Simulation summary

At the HSE06+SOC level, Ag2CdGeTe2Se2 (space group Fmm2) shows an electron effective mass of 0.10 m_0.
At the r2SCAN+rVV10 level, KPrTe2 (potassium praseodymium telluride) (space group R-3m) shows a K/G of 1.60, a longitudinal acoustic velocity of 3.36 km/s, a transverse speed of sound of 1.96 km/s, a mean sound velocity v_m of 2.18 km/s, a Debye temp. of 194 K and an amorphous limit of the lattice thermal conductivity of 0.36 W/mK.
According to r2SCAN+SOC, BaCaCr2O8 (barium calcium chromium oxide) (space group P-3m1) has an energy separation of the spin-split valence bands of 0.00 meV, a valence-band spin-splitting coefficient α of 0.00 eV Å, a spin-splitting energy ΔE (CB) of 0.00 meV and a CB spin-splitting coefficient α of 0.00 eV Å.
At the r²SCAN level, Ca2NbN3 (calcium niobium nitride) (space group Cmce) shows an electron effective mass of 0.61 m_0.
At the r²SCAN level, YBi2O4Cl (space group P4/mmm) shows a Bader partial charge averaged over Y sites of 2.29 e, a Bader partial charge averaged over Bi sites of 1.89 e, a Bader partial charge averaged over O sites of -1.32 e and a Bader partial charge averaged over Cl sites of -0.78 e.
At the r²SCAN level, Nb2FeAu (space group P4/mmm) shows a N(E_F) of 0.82 per eV per atom.
At the r²SCAN level, PbHgCdF6 (lead mercury cadmium fluoride) (space group P-31c) shows an electron density-of-states effective mass of 0.78 m_0, a N_c at room temperature of 1.7e+19 per cm³, an energy separation to the next conduction band of 0.44 eV, an effective mass of holes of 1.4 m_0, a valence-band density-of-states effective mass of 2.2 m_0 and an effective density of states at the valence band edge at room temperature of 8e+19 per cm³.
According to r²SCAN, MgNbRhZn intermetallic (space group F-43m) has an interband imaginary permittivity ε″ at 0.5 eV of 12, an interband imaginary permittivity ε″ at 0.75 eV of 26, an interband imaginary permittivity ε″ at 1 eV of 27, an interband imaginary permittivity ε″ at 1.25 eV of 32, an interband imaginary permittivity ε″ at 1.5 eV of 75 and an interband imaginary permittivity ε″ at 2 eV of 35.
At the r²SCAN level, Nb4GaC2 (space group Cmcm) (remark: metallic, and in good metals electrons carry most of the heat) shows a K/G of 2.08, a longitudinal acoustic velocity of 6.82 km/s, a transverse speed of sound of 3.69 km/s, a mean sound velocity v_m of 4.12 km/s, a Debye temp. of 510 K and an amorphous limit of the lattice thermal conductivity of 1.4 W/mK.
At the r²SCAN level, LaMgPd2Ga2 intermetallic (space group P-3m1) shows a calculated band gap of 0.00 eV.
According to r²SCAN, Zr6PdPt intermetallic (space group I4/mmm) has a width of the hyperbolic region of 0.00 eV and a mean imaginary part of the interband dielectric function from 800 to 2500 nm of 54.
According to r2SCAN+rVV10, C9H14CdKN3O10 (space group P-1) has a G-modulus of 10.3 GPa, a Young's modulus E of 27.6 GPa, a Poisson's ratio ν of 0.33, a D_calc of 2.21 g cm⁻³, a K of 20.0 GPa and a universal anisotropy index A^U of 3.1.